First-principles data

At the HSE06 on r2SCAN geometries level, an In atom (bonded to 4 O; to 5 O without the defect; 3.23 Å from the defect) at an O vacancy (charge +2; the missing O was bonded to 1 In, 1 Ga and 1 Zn; nearest metals Zn at 2.3 Å, Zn at 2.8 Å, Ga at 3.0 Å, Ga at 3.0 Å and In at 3.2 Å) in amorphous InGaZnO$_4$ generated with a cooling rate of 3 K/ps (remark: such values missed their lab check, which had only other elements; a learned potential made the glass) shows a quadrupole coupling C_Q of ¹¹⁵In of -348 MHz.